Computed values

| formula | symmetry | method | formation energy per atom [eV atom⁻¹] |
|---|---|---|---|
| trigonal P2WO8 | P-3m1 | r2SCAN+rVV10 | -2.2 |